crystal; symmetry; system; functional; surface energy [J/m2]
ScAgGa; Immm; (100) surface plane, d_slab = 8.9 Å; DFT (r2SCAN); 1.44
La4N2O3; C2/m; (010) surface plane, d_slab = 7.3 Å; SevenNet-0+D3(BJ) (machine-learned potential); 1.10